First-principles data

compound & functional & remark & Ea for hopping along the fast-diffusion direction [eV] \\
\hline
a single Ru adatom on Cu(111) with Au in a quarter of its top layer & PBEsol & not checked against measurements; the added element's arrangement is assumed & 0.305 \\